First-principles data

[r2SCAN+rVV10] MgHgSe2 (space group P3m1): mean atomic volume = 27.5 Å³ per atom
[r²SCAN] TlPO3 (space group P21/c): mean atomic volume = 16.4 Å³ per atom
[r²SCAN] Mg3N2 (space group R-3c): mean atomic volume = 12.0 Å³ per atom
[r2SCAN+U] Mg8V5O16 (space group P1): mean atomic volume = 10.1 Å³ per atom